Simulation summary

At the transition-state theory on r2SCAN+rVV10 (no better than guessing on published processes) level, the initial uptake of RuO4 after the inhibitor isopropanol (100 Pa; a layer with a one-molecule gap in each cell wherever it stays) on bare TiN(100) versus amorphous SiO2 with 4.1 OH per nm² (precursor at 10 Pa) (remark: this method missed its lab check on sticking probabilities; first steps on ideal surfaces, not a film's selectivity; one patch of a glass that a learned potential made; the limits are for a further step that takes 1 s or no time; the slab has a lower form; this approach missed its lab check on selectivity; uptake on SiO2 is rough; uptake on TiN(100) is rough) shows a lower bound of log10 of the TiN(100)-to-SiO2 uptake-rate ratio at 150 °C of 11.3, a lower bound of log10 of the TiN(100)-to-SiO2 uptake-rate ratio at 250 °C of 10.0, a lower bound of log10 of the TiN(100)-to-SiO2 uptake-rate ratio at 350 °C of 9.1, an upper limit of the common logarithm of the ratio of the uptake rate on the (100) surface of TiN to that on SiO2 at 150 °C of 23.4, an upper limit of the common logarithm of the ratio of the uptake rate on the (100) surface of TiN to that on SiO2 at 250 °C of 22.0 and an upper limit of the common logarithm of the ratio of the uptake rate on the (100) surface of TiN to that on SiO2 at 350 °C of 21.1.